## TlGaSSe in P6_3mc, no. 186, uniaxially strained by +3.6% along [11-20]
r2SCAN+D3(BJ) results
energy difference ΔE with respect to the unstrained lattice: 6.491 meV atom⁻¹
uniaxial stress (+ tensile, − compressive): 2.169 GPa

## NbPt6Zn in P4/mmm, no. 123
LDA+SOC results
density of states N(E) averaged over approximately E_F ± 0.2 eV: 0.534 states/eV per atom

## ZrAl3-type Pd3In, uniaxially strained by +1.5% along [001]
DFT-HSE06 results
remark: doubtful: the average over energy may be far from the value at the Fermi level itself, and can even change the other way
density of states N(E) averaged over approximately E_F ± 0.2 eV: 0.146 states/eV per atom

## Mg5SnS4Te2 in P3m1, on the lattice of Mg5ZnS4Te2
TASK results
calculated band gap: 2.08 eV

## Mn6Fe3Co2Ni in Cm, no. 8, (001)-plane biaxial strain: +1%
DFT-PBEsol results
V/N: 10.2 Å³ per atom

## arsenic pentaselenide (As2Se5) in C2/m, no. 12, with the lattice vectors of As2Te5
HSE06+D3(BJ) results
density of states N(E) averaged over approximately E_F ± 0.2 eV: 0.184 states/eV per atom

## NiOF3 in C2/m, no. 12, -2.4% axial strain along [010] at fixed cross-section
DFT-HSE06 results
remark: doubtful: the run may have ended in a false, metastable or unconverged electronic or spin state
net spin moment: 0.40 μB/atom

## C6H6BrN in P21/m, at 3 GPa
rVV10 results
remark: doubtful
hole effective mass (harmonic mean over directions): 2.749 m_0

## Pb4STe3 in P4/mmm, +1% uniaxial strain along [001]
GFN1-xTB (tight binding) results
V/N: 28.9 Å³ per atom

## triclinic magnesium pyrovanadate, uniaxially strained by +0.5% along [010]
HISS results
remark: doubtful: the cell isn't fully relaxed
calculated band gap: 5.37 eV

## LiBaOH in P4/nmm, no. 129
MACE-MPA-0 (machine-learned potential) results
stiffness matrix element C44: 19.37 GPa
VRH Poisson's ratio: 0.282
aggregate compressional wave velocity V_P: 4.396 km s⁻¹
shear sound speed (polycrystalline): 2.423 km s⁻¹
elastic Debye temperature θ_D: 326.4 K

## rock-salt indium arsenide, at 3 GPa
BLYP results
calculated band gap: 0.00 eV
expt.: InAs (phase not stated) at ambient pressure: band gap = 0.36 eV (direct, approximate value)

## Hf6CoGa2 in P-62m, no. 189, at 4 GPa
DFT-r2SCAN results
reflectance at 589 nm: 47.24 %
real part of the complex refractive index at 589 nm: 3.254
imaginary refractive index (589 nm): 2.564
real part of the complex refractive index at 193 nm: 1.617
imaginary refractive index (193 nm): 2.107

## Ta4Ir5P5 in I-4, no. 82, at 4 GPa
DFT-HSE06 results
calculated E_g (direct): 1.810 eV
hole effective mass (harmonic mean over directions): 2.087 m_0

## GaAl6Sb4As3 in R3m, +3% biaxial strain in the (0001) plane
DFT-r2SCAN results
energy difference ΔE with respect to the unstrained lattice: 19.29 meV atom⁻¹
mean in-plane normal stress in the tension-positive convention: 3.720 GPa

## TiAgGa in P6_3/mmc, no. 194
DFT-PBEsol results
lowest Γ-point phonon frequency excluding acoustic modes (imaginary reported as negative): 68.62 cm-1

## LaAlP2O6 in R-3m, no. 166, at 15 GPa
QSGW results
remark: doubtful: the k-points may have missed a band edge, or a crossing of bands
calculated E_g (direct): 6.361 eV

## CoNi in Pmma, no. 51, at 20 GPa
DFT-HSE06 results
V/N: 10.1 Å³ per atom

## HfV2Ta6C6 in Immm, no. 71, (010) plane strained biaxially by -3.6%, remaining dimensions unchanged
DFT-PBEsol results
density of states N(E) averaged over approximately E_F ± 0.4 eV: 0.439 states/eV per atom
energy difference ΔE with respect to the unstrained lattice: 69.25 meV atom⁻¹
mean in-plane normal stress in the tension-positive convention: -27.22 GPa

## Cd2Mg4S5Se in P3m1, no. 156, +4.5% shear, axes [11-20] and [0001]
MS0 results
calculated band gap: 1.84 eV

## Rb2Sn2AsBi in P3m1, on the lattice of Rb2Sn2SbBi
DFT-HSE06 results
calculated E_g (direct): 0.434 eV

## thiophosphoryl fluoride (PSF3) in Pmn2_1, no. 31
r2SCAN+D3(BJ) results
formation energy: -2.12 eV/atom

## V3SeS in Cmcm, no. 63
BEEF-vdW results
calculated band gap: 0.00 eV

## MgAg2ZrSe4 in I-4, no. 82, (001)-plane biaxial strain: +3.6%
DFT (LDA) results
hole effective mass (harmonic mean over directions): 1.035 m_0

## Cd6LaSc in P4/mmm, no. 123, (001)-plane biaxial strain: +1.6%
DFT-r2SCAN results
calculated band gap: 0.00 eV

## Hf2CTe in P6_3/mmc, no. 194
DFT-r2SCAN results
formation energy: -0.99 eV/atom

## CsAuSe2 in P4/mbm, at 0.5 GPa
DFT-r2SCAN results
effective mass of electrons: 0.55 m_0

## NbSb6O12 in R-3, no. 148
DFT (LDA) results
remark: doubtful: it includes the strain energy of another functional's geometry
formation energy: -1.63 eV/atom

## Mg4SSe3 in Pmm2
DFT-PBEsol results
remark: doubtful
hole effective mass (harmonic mean over directions): 0.902 m_0

## CoPt4Ni3Si4 in Pm, +3% biaxial strain in the (001) plane
SevenNet-0 (machine-learned potential) results
V/N: 13.2 Å³ per atom

## CsInCuSe2 in Cmme
r2SCAN+SOC results
formation energy: -0.55 eV/atom

## HfFeAl5 in P4/mmm, no. 123
MACE-MPA-0 (machine-learned potential) results
V/N: 15.8 Å³ per atom